Computed values

Rb2Rh(NO3)5·H2O (P-1) was studied in DFT (r2SCAN), where its average net Bader charge per Rb atom equals 0.93 e, its average net Bader charge per Rh atom equals 1.49 e, its average net Bader charge per N atom equals 0.90 e, its average net Bader charge per H atom equals 0.65 e and its average net Bader charge per O atom equals -0.57 e.

Within r2SCAN+U+rVV10, MoCoKCl6 (C2) is found to have an average net Bader charge per K atom of 0.88 e, an average net Bader charge per Co atom of 1.28 e, an average net Bader charge per Mo atom of 1.76 e and an average net Bader charge per Cl atom of -0.65 e.